Relaxed structures from a DFT study of these cases:
- B on Si's site with added H near the interface of pseudomorphic Si0.75Ge0.25 on Si(001)
- B on Si's site near the interface of pseudomorphic Si0.75Ge0.25 on Si(001)

They can include metastable forms and reference structures, such as a clean host or a free molecule. Learned potentials proposed many of the starting structures, and made any amorphous part.

A periodic cell (BGe30HSi209, charge -1, net moment 1 μB), relaxed in HSE06:
241
Lattice="12.174 0 0 0 12.174 0 0 0 32.9198" pbc="T T T"
Si 7.925 0.599 0.694
Si 11.573 1.86 0.712
Si 3.043 3.036 0.72
Si 6.687 4.289 0.701
Ge 10.355 5.473 0.739
Si 1.831 6.699 0.721
Si 5.476 7.936 0.715
Ge 9.122 9.136 0.734
Ge 0.63 10.322 0.717
Si 4.272 11.564 0.721
Ge 0.013 0.041 2.129
Si 3.665 1.213 2.084
Ge 7.328 2.444 2.092
Si 10.988 3.63 2.139
Si 2.405 4.86 2.063
Si 6.118 6.119 2.059
Si 9.749 7.306 2.144
Si 1.239 8.492 2.133
Si 4.861 9.744 2.103
Si 8.474 10.985 2.107
Ge 4.247 5.519 3.426
Si 1.885 0.624 3.499
Si 5.482 1.776 3.454
Si 9.174 3.033 3.504
Si 0.63 4.278 3.495
Si 7.912 6.694 3.469
Si 11.582 7.902 3.49
Si 3.048 9.158 3.498
Si 6.672 10.36 3.48
Ge 10.294 11.585 3.538
Ge 4.898 3.638 4.824
Si 7.297 8.515 4.8
Si 10.978 9.715 4.849
Si 6.099 0.005 4.87
Si 9.708 1.264 4.948
Ge 1.267 2.448 4.928
Ge 8.518 4.856 4.904
Si 0.001 6.085 4.87
Si 3.612 7.327 4.856
Si 2.495 11.004 4.872
Si 1.81 6.698 6.234
Ge 5.484 7.883 6.22
Ge 9.134 9.086 6.218
Ge 0.628 10.385 6.24
Si 7.854 0.689 6.293
Si 11.553 1.839 6.3
Si 6.683 4.192 6.311
Si 10.382 5.463 6.267
Si 4.281 11.669 6.269
Si 3.195 3.074 6.447
H 4.485 3.602 7.29
Si 6.047 6.029 7.622
Si 9.707 7.245 7.63
Si 1.21 8.51 7.598
Ge 4.897 9.793 7.609
Ge 8.54 10.989 7.623
Si 0.038 0.047 7.667
Si 10.902 3.64 7.661
Si 2.369 4.913 7.661
Si 3.872 1.253 7.821
Si 7.07 2.369 7.782
Si 1.901 0.636 8.993
B 5.473 1.837 8.996
Si 9.031 3.012 8.981
Si 0.564 4.254 9.021
Si 4.249 5.375 9.001
Si 7.873 6.651 8.973
Ge 11.547 7.917 9.009
Ge 3.022 9.128 9.014
Si 6.7 10.422 9.025
Si 10.389 11.594 9.028
Ge 6.06 0.219 10.238
Si 4.922 3.431 10.21
Si 9.713 1.227 10.367
Si 1.261 2.442 10.362
Si 8.463 4.84 10.351
Si 0.014 6.077 10.397
Ge 3.676 7.228 10.412
Ge 7.297 8.531 10.368
Si 10.949 9.771 10.413
Si 2.384 10.981 10.385
Si 7.903 0.634 11.741
Ge 11.586 1.795 11.733
Si 3.099 3.041 11.699
Si 6.634 4.214 11.687
Ge 10.3 5.509 11.732
Ge 4.261 11.609 11.713
Si 1.812 6.666 11.791
Si 5.498 7.873 11.797
Si 9.127 9.164 11.773
Si 0.608 10.338 11.768
Si 3.603 1.237 13.124
Si 7.319 2.458 13.1
Si 2.471 4.84 13.111
Si 6.084 6.03 13.119
Si 9.685 7.34 13.135
Si 1.237 8.519 13.119
Si 8.503 10.986 13.123
Ge 10.953 3.657 13.167
Ge 4.883 9.735 13.155
Si 0.002 12.132 13.156
Si 1.826 0.571 14.504
Ge 5.472 1.829 14.504
Si 9.083 3.074 14.523
Si 0.663 4.249 14.494
Si 4.262 5.475 14.51
Si 7.888 6.686 14.504
Ge 11.548 7.944 14.502
Si 3.024 9.115 14.532
Si 6.728 10.359 14.541
Si 10.334 11.557 14.495
Ge 9.71 1.221 15.897
Ge 1.23 2.415 15.906
Si 4.872 3.679 15.907
Si 8.51 4.887 15.896
Ge 0.027 6.064 15.908
Si 3.66 7.297 15.886
Si 7.306 8.514 15.883
Si 10.934 9.775 15.908
Si 2.427 10.942 15.89
Si 6.08 12.155 15.911
Si 7.873 0.594 17.295
Si 11.553 1.828 17.302
Si 3.077 3.054 17.289
Si 6.695 4.274 17.268
Si 10.328 5.462 17.278
Si 1.867 6.704 17.291
Si 5.48 7.917 17.252
Si 9.122 9.124 17.262
Si 0.599 10.36 17.262
Si 4.248 11.555 17.261
Si 3.66 1.213 18.634
Si 7.295 2.442 18.636
Si 2.446 4.871 18.649
Si 6.086 6.097 18.631
Si 9.741 7.303 18.63
Si 1.219 8.533 18.629
Si 4.865 9.736 18.627
Si 8.51 10.944 18.64
Si 12.171 12.172 18.644
Si 10.946 3.653 18.652
Si 1.828 0.613 19.997
Si 5.478 1.826 20.004
Si 9.12 3.04 20.006
Si 0.608 4.266 20
Si 4.269 5.484 20.006
Si 7.913 6.7 19.995
Si 11.568 7.913 19.991
Si 3.042 9.136 19.997
Si 6.687 10.342 20.001
Si 10.341 11.558 19.998
Si 6.088 -0.001 21.363
Si 9.735 1.212 21.362
Si 1.217 2.438 21.36
Si 4.871 3.654 21.366
Si 8.518 4.873 21.361
Si 0.001 6.091 21.361
Si 3.651 7.31 21.363
Si 7.302 8.52 21.364
Si 10.956 9.736 21.36
Si 2.437 10.962 21.362
Si 7.913 0.605 22.727
Si 11.564 1.827 22.721
Si 3.042 3.048 22.724
Si 6.696 4.262 22.728
Si 10.347 5.481 22.721
Si 1.826 6.7 22.725
Si 5.477 7.914 22.727
Si 9.13 9.13 22.725
Si 0.609 10.35 22.721
Si 4.262 11.569 22.725
Si 0 0.003 24.085
Si 3.652 1.222 24.086
Si 7.306 2.434 24.087
Si 10.957 3.654 24.084
Si 2.434 4.873 24.087
Si 6.086 6.088 24.089
Si 9.74 7.304 24.087
Si 1.218 8.526 24.087
Si 4.871 9.742 24.087
Si 8.524 10.956 24.09
Si 1.826 0.614 25.448
Si 5.479 1.828 25.448
Si 9.132 3.044 25.449
Si 0.608 4.264 25.448
Si 4.261 5.48 25.45
Si 11.565 7.916 25.449
Si 3.045 9.135 25.448
Si 7.915 6.696 25.45
Si 6.696 10.349 25.451
Si 10.35 11.569 25.451
Si 6.087 0.002 26.812
Si 9.743 1.222 26.815
Si 1.219 2.44 26.812
Si 4.872 3.654 26.811
Si 8.522 4.869 26.813
Si 0 6.09 26.813
Si 3.653 7.308 26.809
Si 7.308 8.523 26.812
Si 10.959 9.742 26.812
Si 2.437 10.962 26.809
Si 7.913 0.613 28.173
Si 11.57 1.833 28.178
Si 3.047 3.048 28.174
Si 6.695 4.26 28.176
Si 10.347 5.478 28.175
Si 1.828 6.7 28.172
Si 5.481 7.913 28.17
Si 9.133 9.136 28.175
Si 0.614 10.351 28.171
Si 4.261 11.57 28.175
Si 0.009 0.003 29.534
Si 3.655 1.224 29.54
Si 7.304 2.435 29.541
Si 10.961 3.658 29.546
Si 2.44 4.876 29.535
Si 6.084 6.087 29.536
Si 9.736 7.306 29.533
Si 1.223 8.527 29.535
Si 4.874 9.739 29.529
Si 8.526 10.965 29.537
Si 1.831 0.613 30.902
Si 5.478 1.83 30.909
Si 9.131 3.042 30.902
Si 0.62 4.27 30.903
Si 4.26 5.484 30.907
Si 7.908 6.699 30.895
Si 11.565 7.914 30.887
Si 3.055 9.128 30.897
Si 6.695 10.355 30.892
Si 10.358 11.575 30.895
Si 7.28 8.523 32.249
Si 10.957 9.74 32.238
Si 6.091 0 32.267
Si 9.754 1.221 32.27
Si 1.225 2.441 32.265
Si 4.862 3.657 32.273
Si 8.505 4.869 32.252
Si 0.022 6.106 32.258
Si 3.654 7.309 32.277
Si 2.473 10.963 32.25

A periodic cell (BGe30HSi209, charge -2), relaxed in HSE06:
241
Lattice="12.174 0 0 0 12.174 0 0 0 32.9198" pbc="T T T"
Si 7.925 0.598 0.691
Si 11.567 1.857 0.718
Si 3.038 3.034 0.728
Si 6.684 4.288 0.704
Ge 10.35 5.466 0.743
Si 1.826 6.691 0.727
Si 5.473 7.937 0.716
Ge 9.117 9.133 0.737
Ge 0.622 10.319 0.719
Si 4.263 11.565 0.726
Ge 0.018 0.039 2.134
Si 3.646 1.208 2.094
Ge 7.329 2.438 2.091
Si 10.992 3.63 2.148
Si 2.389 4.852 2.075
Si 6.114 6.122 2.06
Si 9.743 7.302 2.146
Si 1.236 8.489 2.135
Si 4.854 9.744 2.106
Si 8.471 10.986 2.108
Si 5.476 1.78 3.443
Ge 4.245 5.512 3.419
Si 1.859 0.657 3.52
Si 9.172 3.033 3.506
Si 0.633 4.234 3.52
Si 7.91 6.685 3.474
Si 11.579 7.895 3.491
Si 3.042 9.158 3.504
Si 6.667 10.363 3.481
Ge 10.29 11.589 3.538
Ge 4.899 3.635 4.812
Si 7.296 8.516 4.795
Si 10.978 9.715 4.846
Si 6.086 0.01 4.868
Ge 8.501 4.845 4.919
Si 0 6.071 4.859
Si 3.611 7.32 4.856
Si 2.486 11.017 4.862
Si 9.704 1.265 4.955
Ge 1.375 2.48 5.017
Si 1.799 6.701 6.23
Ge 5.485 7.888 6.218
Ge 9.134 9.085 6.215
Ge 0.626 10.394 6.239
Si 7.845 0.692 6.289
Si 11.57 1.85 6.261
Si 6.652 4.189 6.33
Si 10.381 5.459 6.26
Si 4.268 11.678 6.27
Si 3.349 3.154 6.545
H 4.648 3.734 7.419
Si 10.901 3.629 7.646
Si 6.061 6.044 7.621
Si 9.715 7.244 7.625
Si 1.213 8.518 7.589
Ge 4.893 9.8 7.6
Ge 8.539 10.992 7.617
Si 0.031 0.065 7.652
Si 2.352 4.928 7.664
Si 3.885 1.265 7.825
Si 7.063 2.366 7.789
Si 1.905 0.639 8.976
B 5.486 1.818 9.015
Si 9.033 3.008 8.971
Si 0.552 4.258 9.012
Si 4.263 5.346 8.962
Si 7.882 6.66 8.971
Ge 11.553 7.919 9.003
Ge 3.027 9.121 9.014
Si 6.7 10.416 9.02
Si 10.392 11.598 9.02
Ge 6.068 0.206 10.245
Si 4.929 3.425 10.201
Si 1.264 2.445 10.349
Si 8.463 4.839 10.343
Si 9.715 1.228 10.363
Si 0.012 6.076 10.395
Ge 3.686 7.203 10.393
Ge 7.299 8.531 10.369
Si 10.95 9.773 10.406
Si 2.382 10.983 10.372
Si 7.91 0.631 11.744
Ge 11.591 1.795 11.725
Si 3.102 3.043 11.69
Si 6.634 4.214 11.682
Ge 10.296 5.512 11.727
Ge 4.258 11.604 11.709
Si 1.817 6.668 11.781
Si 5.492 7.872 11.79
Si 9.129 9.168 11.77
Si 0.61 10.338 11.761
Si 3.603 1.237 13.116
Si 7.322 2.459 13.095
Si 2.472 4.841 13.103
Si 6.085 6.031 13.114
Si 9.683 7.341 13.132
Si 1.238 8.517 13.111
Si 8.509 10.986 13.126
Si 0.005 12.132 13.15
Ge 10.954 3.658 13.16
Ge 4.883 9.732 13.152
Si 1.828 0.57 14.499
Ge 5.472 1.829 14.496
Si 9.085 3.074 14.519
Si 0.664 4.249 14.487
Si 4.263 5.474 14.503
Si 7.887 6.687 14.501
Ge 11.549 7.945 14.496
Si 3.023 9.113 14.528
Si 6.728 10.359 14.537
Si 10.339 11.556 14.494
Ge 9.712 1.222 15.894
Ge 1.23 2.414 15.901
Si 4.871 3.678 15.902
Si 8.51 4.887 15.893
Ge 0.026 6.063 15.903
Si 3.659 7.295 15.882
Si 7.305 8.515 15.881
Si 10.935 9.774 15.906
Si 2.427 10.94 15.886
Si 6.08 12.155 15.907
Si 5.479 7.917 17.25
Si 7.874 0.594 17.292
Si 11.554 1.828 17.3
Si 3.077 3.053 17.285
Si 6.694 4.273 17.264
Si 10.329 5.462 17.275
Si 1.866 6.703 17.288
Si 9.121 9.124 17.26
Si 0.6 10.359 17.26
Si 4.248 11.555 17.257
Si 3.659 1.212 18.631
Si 7.294 2.441 18.633
Si 10.945 3.652 18.649
Si 2.445 4.87 18.647
Si 6.085 6.096 18.628
Si 9.74 7.303 18.627
Si 1.219 8.531 18.627
Si 4.864 9.735 18.625
Si 8.509 10.943 18.637
Si 12.17 12.172 18.642
Si 1.827 0.612 19.995
Si 5.477 1.825 20.002
Si 9.12 3.04 20.004
Si 0.607 4.265 19.998
Si 4.268 5.482 20.004
Si 7.912 6.699 19.993
Si 11.567 7.912 19.99
Si 3.041 9.135 19.996
Si 6.686 10.341 19.999
Si 10.34 11.558 19.996
Si 9.733 1.212 21.361
Si 1.216 2.437 21.359
Si 4.869 3.653 21.364
Si 8.516 4.872 21.36
Si 0 6.091 21.36
Si 3.65 7.309 21.361
Si 7.301 8.519 21.363
Si 10.954 9.735 21.359
Si 2.436 10.961 21.36
Si 6.087 12.172 21.361
Si 7.911 0.604 22.726
Si 11.562 1.826 22.72
Si 3.04 3.047 22.724
Si 6.695 4.261 22.727
Si 10.345 5.48 22.72
Si 1.825 6.699 22.724
Si 5.476 7.913 22.726
Si 9.129 9.129 22.724
Si 0.607 10.349 22.721
Si 4.26 11.568 22.725
Si 12.172 0.001 24.085
Si 3.65 1.221 24.086
Si 7.304 2.433 24.087
Si 10.954 3.653 24.084
Si 2.432 4.872 24.087
Si 6.084 6.087 24.089
Si 9.737 7.303 24.087
Si 1.215 8.525 24.086
Si 4.869 9.741 24.086
Si 8.522 10.955 24.09
Si 1.823 0.612 25.448
Si 5.476 1.827 25.449
Si 9.129 3.043 25.449
Si 0.606 4.263 25.448
Si 4.258 5.478 25.45
Si 11.563 7.914 25.449
Si 3.042 9.133 25.448
Si 7.912 6.695 25.45
Si 6.694 10.348 25.451
Si 10.348 11.567 25.452
Si 6.084 0.001 26.813
Si 9.74 1.221 26.816
Si 1.216 2.439 26.813
Si 4.868 3.652 26.812
Si 8.518 4.866 26.813
Si 12.171 6.088 26.813
Si 3.649 7.306 26.809
Si 7.304 8.522 26.812
Si 10.956 9.741 26.813
Si 2.435 10.96 26.81
Si 7.91 0.612 28.174
Si 11.567 1.831 28.179
Si 3.044 3.046 28.176
Si 6.692 4.259 28.178
Si 10.344 5.476 28.175
Si 1.825 6.698 28.174
Si 5.477 7.911 28.171
Si 9.129 9.134 28.176
Si 0.612 10.349 28.172
Si 4.257 11.568 28.177
Si 0.007 0.001 29.535
Si 3.651 1.222 29.543
Si 7.3 2.433 29.543
Si 10.957 3.656 29.547
Si 2.436 4.874 29.538
Si 6.079 6.086 29.538
Si 9.732 7.303 29.533
Si 1.218 8.524 29.537
Si 4.869 9.737 29.531
Si 8.523 10.964 29.539
Si 1.827 0.611 30.905
Si 5.474 1.829 30.913
Si 9.127 3.041 30.904
Si 0.616 4.268 30.907
Si 4.256 5.482 30.911
Si 7.903 6.698 30.896
Si 11.559 7.91 30.889
Si 3.05 9.125 30.9
Si 6.691 10.355 30.893
Si 10.356 11.573 30.895
Si 7.276 8.524 32.249
Si 10.952 9.735 32.238
Si 9.754 1.219 32.27
Si 1.22 2.438 32.271
Si 4.857 3.655 32.279
Si 8.5 4.868 32.254
Si 0.016 6.103 32.261
Si 3.648 7.306 32.282
Si 2.467 10.959 32.253
Si 6.085 12.172 32.271

A periodic cell (BGe30HSi209, charge -2), relaxed in HSE06:
241
Lattice="12.174 0 0 0 12.174 0 0 0 32.9198" pbc="T T T"
Si 7.912 0.6 0.703
Si 11.565 1.853 0.71
Si 3.037 3.031 0.727
Si 6.679 4.286 0.707
Ge 10.346 5.469 0.741
Si 1.826 6.69 0.726
Si 5.466 7.928 0.723
Ge 9.116 9.137 0.735
Ge 0.621 10.315 0.715
Si 4.267 11.563 0.728
Ge -0.001 0.03 2.124
Si 3.662 1.212 2.097
Ge 7.306 2.442 2.107
Si 10.976 3.622 2.137
Si 2.4 4.853 2.075
Si 6.104 6.11 2.072
Si 9.744 7.307 2.144
Si 1.232 8.487 2.134
Si 4.858 9.742 2.107
Si 8.465 10.983 2.112
Si 1.867 0.612 3.488
Si 5.467 1.781 3.489
Si 9.168 3.014 3.505
Si 0.615 4.263 3.494
Ge 4.241 5.499 3.452
Si 7.906 6.703 3.466
Si 11.578 7.895 3.495
Si 3.042 9.153 3.495
Si 6.663 10.368 3.488
Ge 10.281 11.591 3.543
Si 7.289 8.522 4.804
Si 10.969 9.714 4.846
Si 6.121 0.015 4.891
Ge 1.237 2.424 4.919
Ge 4.859 3.625 4.885
Ge 8.516 4.855 4.879
Si 12.171 6.074 4.875
Si 3.613 7.329 4.855
Si 2.492 11.001 4.867
Si 9.652 1.243 4.97
Si 1.821 6.679 6.233
Ge 5.48 7.886 6.229
Ge 9.126 9.098 6.223
Ge 0.626 10.376 6.235
Si 11.525 1.817 6.275
Si 6.683 4.228 6.285
Si 10.373 5.454 6.27
Si 4.278 11.684 6.256
Si 7.798 0.795 6.364
Si 3.07 3.015 6.353
Si 2.428 4.875 7.631
Si 6.071 6.033 7.63
Si 9.713 7.252 7.625
Si 1.217 8.498 7.589
Ge 4.896 9.809 7.595
Ge 8.526 11.03 7.595
Si 0.029 0.042 7.66
Si 10.942 3.627 7.652
Si 3.853 1.288 7.782
Si 7.016 2.631 7.971
H 6.727 4.06 8.905
Si 1.898 0.645 8.974
B 5.419 1.829 9.002
Si 9.108 3.004 9.005
Si 0.608 4.248 9.003
Si 4.278 5.372 8.994
Si 7.889 6.653 8.972
Ge 11.558 7.905 9.004
Ge 3.027 9.133 9.002
Si 6.705 10.425 9.01
Si 10.383 11.578 9.017
Ge 6.043 0.219 10.213
Si 4.956 3.448 10.198
Si 8.455 4.824 10.329
Si 9.74 1.207 10.372
Si 1.271 2.44 10.363
Si 0.024 6.06 10.387
Ge 3.671 7.224 10.391
Ge 7.306 8.535 10.356
Si 10.951 9.761 10.403
Si 2.385 10.988 10.369
Si 7.898 0.64 11.722
Ge 11.599 1.79 11.739
Si 3.113 3.05 11.692
Si 6.648 4.209 11.691
Ge 10.292 5.507 11.714
Ge 4.261 11.607 11.707
Si 1.816 6.659 11.783
Si 5.503 7.862 11.779
Si 9.131 9.163 11.769
Si 0.611 10.339 11.756
Si 3.602 1.24 13.116
Si 7.325 2.456 13.102
Si 2.469 4.834 13.11
Si 6.09 6.025 13.116
Si 9.698 7.337 13.127
Si 1.243 8.518 13.107
Ge 4.884 9.725 13.141
Si 8.502 10.991 13.109
Ge 10.958 3.663 13.158
Si 0.013 12.128 13.157
Si 1.835 0.565 14.503
Ge 5.473 1.823 14.497
Si 9.092 3.071 14.518
Si 0.662 4.249 14.492
Si 4.264 5.472 14.503
Si 7.896 6.687 14.495
Ge 11.554 7.948 14.496
Si 3.028 9.11 14.525
Si 6.729 10.354 14.528
Si 10.334 11.557 14.486
Ge 9.716 1.22 15.893
Ge 1.233 2.412 15.901
Si 4.874 3.675 15.9
Si 8.512 4.886 15.889
Ge 0.027 6.064 15.905
Si 3.66 7.293 15.881
Si 7.31 8.513 15.875
Si 10.936 9.777 15.903
Si 2.432 10.936 15.888
Si 6.081 12.148 15.903
Si 5.483 7.915 17.245
Si 7.875 0.59 17.288
Si 11.557 1.825 17.3
Si 3.08 3.051 17.285
Si 6.697 4.271 17.261
Si 10.328 5.462 17.274
Si 1.867 6.702 17.288
Si 9.124 9.123 17.258
Si 0.601 10.358 17.258
Si 4.253 11.55 17.258
Si 3.662 1.209 18.63
Si 7.296 2.438 18.63
Si 10.947 3.651 18.647
Si 2.446 4.868 18.646
Si 6.087 6.094 18.625
Si 9.74 7.302 18.626
Si 1.219 8.53 18.626
Si 4.867 9.731 18.625
Si 8.511 10.942 18.636
Si 0 12.17 18.642
Si 1.831 0.61 19.995
Si 5.479 1.823 20
Si 9.121 3.037 20.001
Si 0.609 4.263 19.997
Si 4.27 5.481 20.003
Si 7.912 6.698 19.992
Si 11.568 7.91 19.989
Si 3.042 9.133 19.994
Si 6.688 10.338 19.998
Si 10.342 11.556 19.995
Si 9.735 1.21 21.36
Si 1.217 2.435 21.358
Si 4.87 3.651 21.363
Si 8.517 4.869 21.358
Si 0 6.088 21.359
Si 3.65 7.306 21.36
Si 7.301 8.517 21.363
Si 10.955 9.733 21.358
Si 2.438 10.958 21.36
Si 6.088 12.17 21.36
Si 7.912 0.602 22.726
Si 11.563 1.824 22.719
Si 3.041 3.045 22.723
Si 6.695 4.259 22.726
Si 10.346 5.477 22.719
Si 1.825 6.697 22.723
Si 5.475 7.912 22.725
Si 9.129 9.127 22.724
Si 0.608 10.347 22.72
Si 4.261 11.566 22.724
Si 12.172 -0.001 24.084
Si 3.65 1.219 24.085
Si 7.304 2.431 24.086
Si 10.954 3.651 24.083
Si 2.432 4.87 24.086
Si 6.084 6.085 24.088
Si 9.737 7.301 24.086
Si 1.215 8.523 24.086
Si 4.869 9.739 24.087
Si 8.522 10.953 24.09
Si 1.823 0.61 25.448
Si 5.476 1.825 25.448
Si 9.129 3.04 25.449
Si 0.605 4.261 25.448
Si 4.258 5.477 25.449
Si 7.912 6.692 25.45
Si 11.563 7.912 25.449
Si 3.042 9.132 25.448
Si 6.694 10.345 25.451
Si 10.348 11.565 25.451
Si 9.738 1.218 26.816
Si 1.215 2.437 26.812
Si 4.867 3.65 26.811
Si 8.518 4.865 26.813
Si 12.17 6.086 26.813
Si 3.649 7.304 26.809
Si 7.304 8.519 26.812
Si 10.955 9.738 26.813
Si 2.433 10.959 26.81
Si 6.083 12.172 26.812
Si 7.908 0.608 28.175
Si 11.565 1.83 28.179
Si 3.043 3.044 28.175
Si 6.69 4.257 28.177
Si 10.343 5.474 28.175
Si 1.825 6.697 28.173
Si 5.477 7.909 28.171
Si 9.128 9.132 28.176
Si 0.609 10.348 28.174
Si 4.257 11.566 28.177
Si 0.003 0.001 29.537
Si 3.65 1.22 29.541
Si 7.297 2.431 29.542
Si 10.955 3.654 29.548
Si 2.434 4.872 29.536
Si 6.078 6.083 29.538
Si 9.73 7.301 29.534
Si 1.218 8.523 29.538
Si 4.869 9.734 29.531
Si 8.519 10.959 29.54
Si 1.826 0.609 30.904
Si 5.472 1.827 30.913
Si 9.123 3.039 30.904
Si 0.615 4.266 30.905
Si 4.253 5.479 30.909
Si 7.902 6.695 30.897
Si 11.56 7.908 30.888
Si 3.05 9.125 30.9
Si 6.689 10.349 30.898
Si 10.349 11.573 30.897
Si 10.949 9.735 32.236
Si 9.741 1.219 32.274
Si 1.219 2.437 32.269
Si 4.855 3.654 32.278
Si 8.495 4.865 32.255
Si 0.016 6.1 32.261
Si 3.647 7.304 32.281
Si 7.272 8.516 32.256
Si 2.469 10.96 32.255
Si 6.085 12.17 32.271
